At the DFT-HSE06 level, Ti4Pt4GeSi3 [R3m] shows a theoretical widest gap near the Fermi level of 1.672 eV and a theoretical gap between filled and empty levels of 1.672 eV. According to DFT-r2SCAN, a substitutional mercury impurity at the thallium site (Hg_Tl) (next to 2 At and 4 Br) in Tl4Br3At [Cmmm] (1/16 substitution) has a theoretical widest gap near the Fermi level of 1.259 eV and a theoretical gap between filled and empty levels of 0.227 eV.